{"compound": "wurtzite gallium mononitride", "space_group": "P6_3mc", "system": "potassium replacing gallium (K_{Ga}), charge -1, spin 1/2, about Cs symmetry, nucleus: Ga with 4 N at 1.94 to 1.98 Å, 4.95 Å from the atom with the most spin", "method": "HSE06", "quadrupole coupling eQVzz/h of ⁶⁹Ga [MHz]": 4.57, "field-gradient asymmetry η": 0.41, "net spin on the atom (in its Voronoi cell) [electrons]": 0.000}
{"compound": "monoclinic gallium sesquioxide", "system": "molybdenum replacing gallium (Mo_{Ga}), charge +2, spin 1/2, on the Ga site with 6 O at a mean 2.00 Å, about Cs symmetry, nucleus: Ga with 4 O at 1.81 to 1.94 Å, 3.38 Å from the atom with the most spin", "method": "HSE06", "quadrupole coupling eQVzz/h of ⁶⁹Ga [MHz]": 33.4, "field-gradient asymmetry η": 0.08, "net spin on the atom (in its Voronoi cell) [electrons]": 0.000}